{"compound": "O vacancy with added H and F near the interface of orthorhombic Hf0.5Zr0.5O2(100) on amorphous SiO2", "system": "0.7 Å from interface 1, on the orthorhombic Hf0.5Zr0.5O2 side", "method": "DFT (r2SCAN)", "remark": "one site in one model; a metastable level in HSE06; its depth differs with its charge; the same calculation in HSE06 missed its lab check", "transition level above valence band of orthorhombic Hf0.5Zr0.5O2 (+1/0) [eV]": 2.35, "transition level above valence band of orthorhombic Hf0.5Zr0.5O2 (0/-1) [eV]": 4.42}
{"compound": "an O vacancy near the interface of orthorhombic Hf0.5Zr0.5O2(100) on amorphous Al2O3", "system": "0.0 Å into the amorphous Al2O3 from interface 1", "method": "hybrid DFT (HSE06)", "remark": "one site in one model; a lower structure may be missing; this method missed its lab check", "transition level above valence band of orthorhombic Hf0.5Zr0.5O2 (+2/+1) [eV]": 4.23}